Simulation summary

Crystal	Symmetry	Theory	net magnetic moment μ [Bohr magnetons per atom]
MnPtAgPb	P-43m	PBE	1.07